Calculated properties

GeSi2 in I41/amd, #141 by HSE -> volume per atom 20.9 Å^3/atom
La3CoAl3Sn2 in P-62m, #189 by r²SCAN -> volume per atom 24.4 Å^3/atom
SrCaNI in R-3m by GGA-PBEsol -> volume per atom 24.0 Å^3/atom
Hf2Zr2PtCu in Pm by GGA-PBEsol -> volume per atom 18.8 Å^3/atom